| Formula | Case | Method | Remark | BE(Ru 3d5/2) relative to the Fermi edge with single-line experimental calibration [eV] | XPS chemical shift of Ru 3d5/2 from the substrate component [eV] |
|---|---|---|---|---|---|
| Ru(0001)-(2×2) with 0.25 ML of O in hcp sites | surface Ru atom (bonded to H and 9 Ru; 1.2 Å below the adsorbate-free surface's top heavy atom) beside intact adsorbed NEt3, surface coverage 0.99 nm⁻² | PBEsol ΔSCF on r2SCAN+rVV10 geometries | its lab check passed, but had no case like this | 279.59 | -0.40 |